Calculated properties

With RPBE ΔSCF on r2SCAN+rVV10 geometries, we obtain for a surface Co atom (bonded to 9 Co, and to 2 C of the adsorbate; 0.1 Å above the adsorbate-free surface's top heavy atom) beside intact adsorbed hexafluorobutadiene on adsorbate-free Co (0001) facet (coverage 1.19 × 10¹⁴ cm⁻²) (remark: its lab check passed, but had no case like this; about the mean of a spin-split line) a core-level Co 2p3/2 binding-energy shift (relative to the substrate's own line) of 0.15 eV.
Calculations on a surface Co atom (bonded to 7 Si, and to Cl of the adsorbate; 0.5 Å below the adsorbate-free surface's top heavy atom) beside reacted SiMeCl3 (split into CH3Cl2Si (on Co and Si) and Cl (on Co and Si)) on uncovered (111) face of CoSi2 with a terminal silicon–cobalt–silicon trilayer (coverage 0.91 × 10¹⁴ cm⁻²) with PBEsol ΔSCF on r2SCAN+rVV10 geometries (remark: its lab check passed, but had no case like this; other products may be lower) yield a core-level Co 2p3/2 binding-energy shift (relative to the substrate's own line) of -0.24 eV.